formula  case  method  remark  energy difference from the polar Pca2_1 film, E − E_film(Pca2_1) [meV per formula unit]
tetragonal (P42/nmc) ZrO2 with Mg on 3.12% of the cation sites and compensating vacancies on 1.56% of the O sites  clamped to the polar phase's (111) plane at -2% biaxial strain, in its own lowest orientation, one quasi-random Zr31MgO63 cell  HSE06 on r²SCAN+rVV10 geometries  the same calculation in r2SCAN+rVV10 missed its lab check  1.9